* HfZrO4 (HZO) in Pc, No. 7, complex of a W atom occupying a Hf lattice site and a N atom occupying an O lattice site (W_Hf–N_O), polar orthorhombic, layer-by-layer Hf/Zr ordering on (001), defect charge +3, O site (nearest neighbors: 2 Hf at 2.04–2.13 Å, 1 Zr at 2.17 Å): r2SCAN Bader charge of Zr (one atom 3.3 Å from the defect's centre) 2.67 e, Bader charge of O (one atom 3.5 Å from the defect's centre) -1.33 e, Bader charge of Hf (one atom 3.6 Å from the defect's centre) 2.66 e, Bader charge of Zr (one atom 3.6 Å from the defect's centre) 2.70 e, Bader charge of O (one atom 3.7 Å from the defect's centre) -1.32 e, Bader charge of O (one atom 3.8 Å from the defect's centre) -1.35 e
* adsorbed Ti monomer on Cu(110) stretched biaxially by 3%: transition-state theory on RPBE with r2SCAN+rVV10's prefactor (remark: not checked against measurements; the adatom is metastable, as it's lower once it enters or rearranges the surface; the prefactor is assumed, and may be tenfold off) rate per path of exchange with a surface atom (25 °C) 3.5e+09 s⁻¹, rate per path of exchange with a surface atom (100 °C) 1.3e+10 s⁻¹, rate per path of exchange with a surface atom (250 °C) 5.9e+10 s⁻¹
* β-Si3N4(0001) with surface densities of 6.0 nm⁻² for NH2 and 6.0 nm⁻² for NH, band of the rock of NH2 bonded to Mo (one mode per cell) at the reacting site after the step N-MoCl4* + NH3 → N-MoCl3(NH2)* + HCl (earlier: MoCl5 binds at N-H and loses Cl as HCl; one surface proton had also moved), slab model with a cell area of 1.5 nm²: PBEsol (remark: not checked against measurements; the product may have lower forms) infrared intensity (per cell, field normal to the surface) 0.4 km/mol
* a single Al adatom on Rh(111): PBEsol distance to the nearest Rh atom (at its lowest site) 2.40 Å, height above the clean surface's outermost atom (at its lowest site) 1.80 Å, Bader charge (at its lowest site) 1.24 e, magnitude of its Hirshfeld spin moment (at its lowest site) 0.00 μB, energy in the hcp hollow less that in the fcc hollow -0.090 eV